Calculated properties

Task: estimate the RPBE//rev-vdW-DF2 result for breakdown of CCN already adsorbed on Si-terminated TaSi2(10-12) into CN* and adsorbed C (remark: the surface itself rearranges).
Answer: energy barrier for the surface reaction from the adsorbed initial state 1.37 eV

Q: What does PBEsol ΔSCF on r2SCAN geometries give for Na on Zn's site next to S on O's site in wurtzite ZnO in P63mc (charge +3, atom: O with 1 S at 1.63 Å, 2 Zn at 2.13 to 2.15 Å and 1 Na at 2.29 Å, 1.5 Å from the defect) (remark: such values missed their lab check)?
A: The O 1s core-level shift relative to the perfect crystal is 2.48 eV.

Q: What does a mean-field microkinetic model on rev-vdW-DF2 (worse than guessing on published processes) give for thermal ALD of Al3Ta on Al-terminated Al3Ta(110) from Ta(N(CH3)2)5, then Al(N(CH3)2)3, then H2 (doses: 10 Pa for 2 s then 100 Pa for 10 s then 100 Pa for 10 s, with 5 s purges) (remark: this model missed its lab check; the model has no sink for the precursor's carbon, so any that stays limits growth; the cycles deposit an excess of the co-reactant's metal; the co-reactant alone keeps depositing its own metal)?
A: The net growth per cycle (GPC) of Al at 400 °C is 300 atoms/nm² and the net growth per cycle (GPC) of Ta at 400 °C is 0.014 atoms/nm².

Q: What does transition-state theory on r2SCAN+rVV10 give for the etch step *Hf + *OH + HF(g) + HF(g) → *Hf-F + HF(g) + H2O(g) (HF turning OH into H2O, with a second HF as the proton's relay) on hydroxylated monoclinic HfO2(-111) slab with surface densities of 2.3 terminal OH, 2.3 bridging OH and 2.3 H2O per nm² (lateral cell area of 1.31 nm²) (remark: not checked against measurements; a barrierless path may exist; a higher saddle may lie on the way; a lower path may exist; the products lie above the transition state; the saddle covers only a later part of the step)?
A: The log10 of the rate constant of crossing the barrier in s⁻¹ from the start of the path, 25 °C is 11.8.

Task: estimate the HSE06 hybrid DFT result for Ti on C's site in C in Fd-3m (charge -1, spin 1/2, about D2d symmetry, nucleus: C with 4 C at 1.54 to 1.56 Å, 2.96 Å from the atom with the most spin, mean of 4 alike).
Answer: carbon-13 contact hyperfine coupling -1.47 MHz, dipolar part of the ¹³C hyperfine interaction, (A∥ − A_iso)/2 0.60 MHz, site spin magnetisation (Voronoi-cell integration) 0.000 electrons and p-projected spin magnetization within the atom's PAW sphere -0.001 electrons

Task: estimate the HSE06 hybrid DFT result for a nitrogen vacancy defect neighboring hydrogen in an interstitial position in sinoite (disilicon dinitride oxide) (most stable configuration of each charge state) (remark: not checked against measurements).
Answer: relaxation volume for q = -2, EF at the VBM 3.7 Å^3, relaxation volume ΔV_rel of the -2 charge state, Fermi energy at the conduction band edge -14.8 Å^3, gradient of formation energy against tensile biaxial strain, (001) plane, charge -2, p-type limit (EF at VBM) 26 meV/% and dE_f/dε (uniaxial stress ∥ [100], tensile ε > 0, q = -2, EF = E_VBM) -121 meV/%

Task: estimate the ωB97M-V/SMD//B3LYP-D4 with 12 explicit outer waters result for aqueous-phase [Y(HO2)(H2O)6]2+ (dodecahedral, singlet, ligand bound by 1 O and 1 OH, protonated at coordinated O; ligand, in any protonation state: peroxide).
Answer: total charge on the outer waters from IAO population analysis 0.51 e

Task: estimate the transition-state theory on r2SCAN+rVV10 result for the reaction [C4H9S]* + MoOCl4 → Cl* + [C4H9S]MoOCl3 at a full inhibitor layer of butanethiol (bound by BuSH → C4H9S* + ½ H2; 5.6 per nm²) on bare (100) face of TiN (1.78 nm² surface unit cell, gas-phase pressure of 10 Pa) (remark: not checked against measurements; in the adsorbed product the ligand only bridges to the surface; other bonds change too; the reference layer relaxed to a lower form; with estimated vibrations).
Answer: EA (Arrhenius) for volatile product desorption at 400 °C 1.55 eV, log10 of the pre-exponential factor for product desorption in s⁻¹ at 400 °C 20.6 and log10 k_des (k_des in s⁻¹) for the gaseous product at 400 °C 9.0

Task: estimate the HSE06 (relaxed in HSE06) + transition-state theory with r2SCAN prefactors result for a V_O+2H complex in a-InGaZnO (In:Ga:Zn = 1:1:4) (site-averaged) (remark: a learned potential made the glass; not checked against measurements; a larger cell would probably lower r2SCAN's barrier at some sites).
Answer: decimal logarithm of the per-second rate of the lowest-barrier step from two metal-bonded H to H2 at 100 °C, charge 0 -7.9, decimal logarithm of the per-second rate of the lowest-barrier step from two metal-bonded H to H2 at 250 °C, charge 0 -1.8 and decimal logarithm of the per-second rate of the lowest-barrier step from two metal-bonded H to H2 at 400 °C, charge 0 1.6

Task: estimate the PBE0-D3(BJ)//ωB97X-D3(BJ) result for the gas-phase abstraction CoCl2 + SiH3 → CoCl + SiH3Cl (remark: the same calculation in ωB97M-V missed its lab check on transition metals' reaction enthalpies).
Answer: 298 K reaction enthalpy -46.2 kJ mol⁻¹

Task: estimate the rev-vdW-DF2//r2SCAN+rVV10 result for ZnEt2 adsorbed on bare β-Si3N4(0001) (coverage 0.67 × 10¹⁴ cm⁻², molecular state) (remark: not checked against measurements; the surface is metastable, as it has a lower form; at best metastable, as a reacted form is lower in r2SCAN+rVV10).
Answer: adsorption energy, negative when adsorption is favourable -0.59 eV

Task: estimate the r2SCAN meta-GGA result for O on Se's site in 2H-WSe2 in P63/mmc (2H polytype, at the measured lattice, charge 0, C3v symmetry, local vibrational mode: the highest of 3).
Answer: isotopic shift in harmonic frequency when the defect's ¹⁶O is replaced by ¹⁸O -28.2 cm⁻¹

Task: estimate the transition-state theory on r2SCAN+rVV10 result for the reaction Mo(CO)6 → Mo(CO)5* + CO* at a full inhibitor layer of ethanethiol (bound by EtSH → C2H5S* + ½ H2; 6.1 per nm²) on W (110), bare (1.48 nm² surface unit cell, gas-phase pressure of 10 Pa) (remark: not checked against measurements; the inhibitors move aside, over an unknown barrier; with estimated vibrations).
Answer: Arrhenius activation energy of the surface reaction starting from the adsorbed state at 250 °C 2.27 eV, log10 of the frequency factor for reaction of the adsorbed molecule in s⁻¹ at 250 °C 10.0, log10 of the forward rate constant from the adsorbed state (s⁻¹) at 250 °C -11.9, log10 kr (reverse reaction, kr in s⁻¹) at 250 °C -6.7 and log10 of the reaction probability at 250 °C -25.9

Task: estimate the transition-state theory on rev-vdW-DF2//r2SCAN+rVV10 result for the ligand transfer F* + HCl → Cl* + HF, which hands Cl to the added Zr atom (originally bonded to 6 F) on β-ZrF4(100) with one added ZrF4 unit (1.54 nm² cell) (remark: r2SCAN+rVV10 missed its lab check on barriers; the products lie above the transition state; the saddle may be that of another motion).
Answer: log10 of the rate per empty site in s⁻¹ for gas-phase reactant at 1 Torr crossing the barrier at 250 °C 4.7, log10 of the rate per empty site in s⁻¹ for gas-phase reactant at 1 Torr crossing the barrier at 350 °C 4.2, base-10 logarithm of the forward rate constant in s⁻¹ at 150 °C, with the adsorbed state as the initial state 11.0, base-10 logarithm of the forward rate constant in s⁻¹ at 250 °C, with the adsorbed state as the initial state 11.3 and base-10 logarithm of the forward rate constant in s⁻¹ at 350 °C, with the adsorbed state as the initial state 11.5

Task: estimate the r2SCAN-D4//ωB97X-D3(BJ) result for the gas-phase dissociative electron attachment e⁻ + CH2Cl → CHCl + H⁻ (remark: not checked against measurements; a ground state's spin is unsure).
Answer: thermodynamic threshold (T = 0 K) 3.73 eV

Q: What does ωB97X-D3(BJ) give for gaseous Te(OMe)⁺ (triplet, cation of: methoxotellurium)?
A: The Hirshfeld charge of the tellurium atom is 0.87 e, the Hirshfeld charge of the OMe group is 0.13 e, the Te Hirshfeld spin population is 1.68 and the Hirshfeld spin pop. on OMe is 0.32.

Task: estimate the r2SCAN + T-matrix and Boltzmann transport result for Mg on In's site in ZnInGaO4 in R3m (ordered model, charge -1, no free-carrier scattering, averaged over directions) (remark: this method missed its lab check on dopants that give free carriers; the defect's scattering is probably a little low; the real, disordered material conducts heat much less well).
Answer: defect concentration nd that lowers κL by 10% at room temperature 1.3e+20 cm⁻³

Task: estimate the PBE0-D3(BJ)/SMD//B3LYP-D4 result for the aqueous reaction H2O + Si(OH)3(OAl(OH)2(H2O)) → Si(OH)4 + Al(OH)3(H2O) (undissociated molecules at 1 mol/L in pure water, no explicit solvent) (remark: checked against only a few measurements).
Answer: ΔG of reaction (25 °C) 18.4 kJ mol⁻¹

Q: What does PBE0-D3(BJ)/SMD//B3LYP-D4 give for the aqueous cleavage of the Si-O bond of SiF3-OSiH3 (a cluster model of SiO2) by acid hydrolysis with H3O⁺ (3 further explicit waters, etchant at 1 mol/L, associative path) (remark: this method missed its lab check; the change with temperature is unreliable; probably too high, as the hydronium must stay beside the bond)?
A: The log₁₀(k_TST/s⁻¹) per bond (80 °C, [etchant] = 1 M) is 1.5 and the log₁₀(k_TST/s⁻¹) per bond (160 °C, [etchant] = 1 M) is 1.6.

Q: What does r2SCAN meta-GGA give for oxygen at the (10-12)[1-210] symmetric tilt grain boundary in hcp titanium (energetically preferred interstitial position, 0.81 nm² of boundary area per solute atom) (remark: this method missed its lab check; the host has moments that may be an artifact)?
A: The segregation energy relative to an interstitial site in bulk Ti (negative = favorable segregation) is -0.10 eV.

Task: estimate the PBE0-D3(BJ)//ωB97X-D3(BJ) result for dissociative ionization of gaseous AlHFCl into AlFCl + H⁺ + 2 e⁻ by electron impact (remark: not checked against measurements).
Answer: thermodynamic threshold (T = 0 K) 17.03 eV

Q: What does r2SCAN-D4//ωB97X-D3(BJ) give for the product complex of the gas-phase protolysis RuF5 + N2H4 → Ru(NH2NH)F4 + HF (quartet) (remark: not checked against measurements; spin-contaminated)?
A: The ΔH_298 with respect to the isolated reactants is -191.7 kJ mol⁻¹.

Task: estimate the a collision-limit estimate on ωB97M(2)//PBE0-D3(BJ) with Lindemann falloff result for the gas-phase reaction WO2I → WO2 + I (remark: not checked against measurements).
Answer: decadic logarithm of the maximum rate coefficient in s⁻¹ at 300 °C in 100 Pa of N2 -17.5

Q: What does DFT (PBEsol) give for tetragonal (P42/nmc) ZrO2 with Gd on 12.5% of the cation sites, Ge on 6.25% of the cation sites and compensating vacancies on 3.12% of the O sites (stress-free, one quasi-random Zr26Gd4Ge2O62 cell) (remark: the same calculation in r2SCAN+rVV10 missed its lab check; the tetragonal cell is distorted, and is tetragonal only on average)?
A: The mean static k value at fixed strain is 33.0, the lowest principal low-frequency permittivity at constant strain, electronic plus ionic is 27.9, the middle principal static relative permittivity at fixed strain is 31.9 and the highest principal static k value at fixed strain is 39.3.

Q: What does rev-vdW-DF2 give for Zn in place of one Rh atom 2.2 Å below the stepped Rh(211) surface?
A: The height of Zn relative to the top atomic plane of the clean surface is -2.26 Å, the distance of Zn from the ideal lattice position is 0.03 Å, the nearest Zn–Rh separation is 2.61 Å, the net charge on zinc (Bader partitioning) is 0.48 e and the largest atomic displacement in the host lattice is 0.03 Å.

Task: estimate the r2SCAN meta-GGA result for substitutional tungsten on the aluminum site in B3 aluminum phosphide.
Answer: minimum W–P interatomic distance in charge state +2 2.35 Å, off-centre displacement of the W atom at charge +2 0.04 Å, minimum W–P interatomic distance in charge state +1 2.38 Å and off-centre displacement of the W atom at charge +1 0.04 Å

Task: estimate the rev-vdW-DF2 result for HCl* → Cl* + H* on O-precovered Ir(111) (5.8 O/nm²) (simulation cell of 1.03 nm² in the surface plane) (remark: this method missed its lab check on clean surfaces' barriers; any barrier to entering the layer is left out).
Answer: ETS relative to the gas-phase reactant -0.31 eV

Q: What does r2SCAN+rVV10 give for the reaction P(SiH3)3(g) → P(SiH3)2* + SiH3* (dissociative adsorption) at two neighbouring rebonded atoms at a step's foot (bare Si and bare Si) on stepped Si(001)-(2×1) with rebonded SB steps, H-terminated except at the reaction site (4.73 nm² slab cell)?
A: The new P-Si bond length in the product is 2.27 Å and the r(Si-Si), bond formed, in the product geometry is 2.35 Å.

Task: estimate the rev-vdW-DF2//r2SCAN+rVV10 result for SiMe3Cl adsorbed on bare bixbyite In2O3(111) (coverage 0.56 per nm², reacted: split into SiC3H9 (on O) and Cl (on In), 1 Si-Cl bond opened) (remark: not checked against measurements; other products may be lower).
Answer: adsorption energy of the reacted state relative to the gas-phase molecule (negative if exothermic) -2.56 eV

Q: What does r2SCAN+rVV10 give for monoclinic (P21/c) HfO2 with Ti on 6.25% of the cation sites (clamped to the polar phase's (111) plane at 0% biaxial strain, in its own lowest orientation, one quasi-random Hf30Ti2O64 cell) (remark: the monoclinic phase is strongly distorted)?
A: The volume per cation site is 34.63 Å^3 and the in-plane film stress, averaged over the two in-plane directions (tensile > 0) is 2.3 GPa.

Task: estimate the harmonic transition-state theory on rev-vdW-DF2 result for the surface reaction SiCl2CH2CHCH2_ads → SiClCH2CHCH2_ads + Cl_ads on NiSi(111), Ni/Si termination (remark: this method missed its lab check on barriers).
Answer: log10 of the forward rate coefficient in s⁻¹ at 200 °C 11.5, log10 of the forward rate coefficient in s⁻¹ at 300 °C 11.8 and log10 of the forward rate coefficient in s⁻¹ at 400 °C 12.0

Task: estimate the LAK on r2SCAN geometries result for InP (F-43m) at a substitutional Mg doping level of 3.1×10²⁰ cm⁻³ (In-site dopant fraction x = 1.56%) (regular array of uncharged dopant atoms, r2SCAN+rVV10-optimized cell of the undoped host, spin-orbit effects omitted) (remark: not checked against measurements).
Answer: penetration of the Fermi level into the valence band of the impurity-free host with as many holes in a uniform negative background 0.105 eV